First-principles data

r2SCAN gives the point defect N_i in α-GaN (charge -1, Cs symmetry, local vibrational mode: the 4th highest of 5, in a phonon gap) a vibration angle of the defect's N atom with respect to the c-axis of 86 degrees.

r2SCAN predicts that the (H_i + C_i) complex in 4H-SiC (P6_3mc, #186) (4H polytype, charge +1, Cs symmetry, local vibrational mode: the 6th highest of 6, in a phonon gap) has a vibration angle of the defect's C atom with respect to the c-axis of 8 degrees.

r2SCAN predicts that B on Si's site next to interstitial Na in alpha-quartz SiO2 (P3221) (charge 0, C1 symmetry, local vibrational mode: the 3rd highest of 3, in a phonon gap) (remark: may lie within the host's longitudinal optical band) has a vibration angle of the defect's B atom with respect to the c-axis of 66 degrees.